Calculated properties

HSE06 hybrid DFT gives monoclinic ScAg3As2O8 in C2/m, no. 12 a shortest distance from Sc to its first shell of neighbours of 2.092 Å and a longest distance from Sc to its first shell of neighbours of 2.122 Å.
r2SCAN meta-GGA predicts that Sc2S3 in C2/m has a shortest distance from Sc to its first shell of neighbours of 2.457 Å and a longest distance from Sc to its first shell of neighbours of 2.735 Å.